Simulation summary

HSE06 hybrid DFT gives Ru at the Al position (Ru(Al)) in α-Al2O3 (charge 0, spin 1/2, about C3 symmetry, nucleus: Al with 6 O at 1.84 to 2.02 Å, 2.67 Å from the atom with the most spin) (remark: the isotropic part lacks core polarization) a smallest-magnitude principal value of the ²⁷Al hyperfine tensor of 0.87 MHz, a principal ²⁷Al hyperfine coupling of second-largest magnitude of 0.87 MHz and a principal ²⁷Al hyperfine coupling of largest magnitude of 3.53 MHz.
HSE06 hybrid DFT gives Ge at the Al position complexed with Si at the Al position (Ge(Al)–Si(Al)) in wurtzite AlN (space group P6_3mc, no. 186) (charge +1, spin 1/2, about Cs symmetry, nucleus: Al with 4 N at 1.88 to 1.90 Å, 6.21 Å from the atom with the most spin, mean of 2 alike) (remark: this charge is never the stable one; rough, as it's sensitive to the k-mesh; the isotropic part lacks core polarization) a smallest-magnitude principal value of the ²⁷Al hyperfine tensor of 9.02 MHz, a principal ²⁷Al hyperfine coupling of second-largest magnitude of 9.29 MHz and a principal ²⁷Al hyperfine coupling of largest magnitude of 9.70 MHz.